Crystal & Symmetry & System & Method & Remark & Result & measured \\
\hline
Ba$_3$SrPt$_3$ intermetallic & R$\bar{3}$, no. 148 & - & PET-OMat-S (machine-learned potential) & - & volume per atom 35.3 Å³ per atom & - \\
CaIrP & I41md & (110) surface, 11.7 Å film & vdW-DF-C09 & doubtful: it includes the strain energy of another functional's geometry & specific surface energy 1.57 J/m² & - \\
tellurium tetrabromide (TeBr$_4$) & P$\bar{1}$, no. 2 & neutral tellurium interstitial, 30-atom cell, Br-rich & PET-OMat-S+D3(BJ) (machine-learned potential) & - & formation energy 4.30 eV & - \\
α-cristobalite silica & - & (001) face, 7.0 Å film & PET-MAD-S 1.6 (machine-learned potential) & - & specific surface energy 2.18 J/m² & SiO2 (phase not stated): mean surface energy = 0.3 J/m² \\